Calculated properties

According to GGA-PBEsol, Ag1 F2 K1 (#164) (remark: without LO-TO splitting) has an ω_max(Γ) of 286 cm^-1.